{"compound": "CuScSe2", "space_group": "P2/m", "method": "r2SCAN", "E_f [eV atom⁻¹]": -1.29}
{"compound": "Gd3Cu4Ge4", "space_group": "Immm", "method": "r2SCAN", "E_f [eV atom⁻¹]": -0.65}